Calculations on NaNi3O6 (Cm) with r2SCAN+U+rVV10 yield a heat of formation of -1.00 eV per atom.

With r2SCAN+rVV10, we obtain for OsSe6 (P21) a volume per atom of 24.0 Å³ per atom.

Calculations on Cd₂GaLiTe₄ (I4̄2m, tetragonal) with hybrid DFT (HSE06) yield a heat of formation of -0.67 eV per atom.

Calculations on InSe₂Y (R3̄m, rhombohedral) with hybrid DFT (HSE06) yield a calculated E_gap of 1.17 eV.

Calculations on TiCoNi2Sb4 (P2/m) with r2SCAN+rVV10 yield a ρ_calc of 8.11 g cm⁻³, a formation energy ΔE_cp relative to the most competing phases of 149 meV atom⁻¹, a cohesion energy of 4.11 eV per atom and a DOS(E_F) of 0.45 per eV per atom.

Calculations on LiCoVO4 (C2/c) with r2SCAN+U yield a magnetization M of 0.43 Bohr magnetons per atom.

With DFT (r2SCAN), we obtain for Li₂Mo₃N₆Ni (P6₃/mcm, hexagonal) a heat of formation of -0.59 eV per atom.

Calculations on Si2O3NH (I-42d) with r2SCAN+rVV10 yield a volume per atom of 16.6 Å³ per atom.

Calculations on PdO2 (Pbcn) (no spin) with DFT (r2SCAN) yield a volume per atom of 10.4 Å³ per atom.

With r2SCAN+rVV10, we obtain for Be₃P₄Sb₂ (P222₁, orthorhombic) a calculated E_gap of 0.00 eV.

With r2SCAN+U, we obtain for B₆Mn₄O₁₂Te (I4̄3m, cubic) a maximum local magnetic moment of 4.10 Bohr magnetons, a net magnetization of 0.00 T and an energy change from FM to the most stable non-FM ordering of -18 meV per magnetic atom.

Calculations on AgAs₃In₄ (P3̄m1, trigonal) with r2SCAN+rVV10 yield a shear modulus μ of 11 GPa and a tensile modulus of 30 GPa.

With r2SCAN+rVV10, we obtain for In₂SbTe₅ (P1, triclinic) a volume per atom of 35.0 Å³ per atom.

With HSE06+D3, we obtain for SSe₂Tl₆ (R3̄, rhombohedral) a heat of formation of -0.34 eV per atom.

With r2SCAN+U+rVV10, we obtain for Hg2MnF6 (C2/m) a maximum local magnetic moment of 3.84 Bohr magnetons, a net magnetization of 0.39 T and a modulus of the electron spin polarization P(E_F) of 57 %.

With DFT (r2SCAN), we obtain for ScGaN2 (Pmn21) a volume per atom of 11.6 Å³ per atom.

With r2SCAN+U, we obtain for CrF₅Sc (C2/m, monoclinic) a maximum local magnetic moment of 3.05 Bohr magnetons, a net magnetization of 0.00 T and an energy change from FM to the most stable non-FM ordering of -17 meV per magnetic atom.

With DFT (r2SCAN), we obtain for a HMnPd₄(151) slab (C222, orthorhombic) a γ_surf of 1.34 J m-2.

Calculations on AsPV₆ (F4₁32, cubic) with DFT (r2SCAN) yield a magnetization M of 0.00 Bohr magnetons per atom.

With SCAN, we obtain for Be₄P₄Si (P4̄2m, tetragonal) a heat of formation of -0.36 eV per atom.

With DFT (r2SCAN), we obtain for Ge₂Mn₂TiZr (P6̄2m, hexagonal) a shear modulus μ of 77 GPa and a tensile modulus of 189 GPa.

With r2SCAN+U, we obtain for CuLa₂O₆Tc (P2₁/c, monoclinic) a heat of formation of -2.65 eV per atom.

Calculations on Mn8Si (R-3) with DFT (r2SCAN) yield a maximum local magnetic moment of 3.79 Bohr magnetons, a net magnetization of 0.32 T, a modulus of the electron spin polarization P(E_F) of 20 % and an energy change from FM to the most stable non-FM ordering of -177 meV per magnetic atom.

With r2SCAN+rVV10, we obtain for GeLa₂Te₄ (Cmcm, orthorhombic) a volume per atom of 30.6 Å³ per atom.